DFT results

Ta2ScK3O9 [P-3m1] was studied in optB88-vdW, where its electronic density of states near the Fermi level (within about 0.4 eV) equals 0.540 states/eV per atom.